Computed values

chalcopyrite CdSiSb₂, Si antisite on the Sb site, Δμ at the growth limit of lowest defect ΔHf
functional: r2SCAN+rVV10 with HSE06 band edges
charge-state 0 formation energy (EF at the VB maximum): 0.94 eV
charge-state -1 formation energy (EF at the VB maximum): 0.95 eV

ErNiSn [Pnma], (001) surface, ending in Er over NiSn
functional: r2SCAN
vertical relaxation of surface erbium (negative towards the centre of the slab): -0.33 angstrom

(121)-oriented Mn4 Nb5 P4 surface [I4/m], Mn termination above P and Mn
functional: r2SCAN
average surface stress (fxx + fyy)/2 (positive in tension): 1.4 N/m

ordered AgCd₀.₅Zn₁.₅GaS₄ [P1], vacant S site, 1a (0.39, 0.01, 0.01)
functional: DD-RSH-CAM
remark: further charges may be stable
(+2/0) CTL above the VBM: 1.59 eV
(+2/0) CTL below the CBM: 1.70 eV
(0/−2) CTL above the VBM: 3.22 eV
(0/−2) CTL below the CBM: 0.06 eV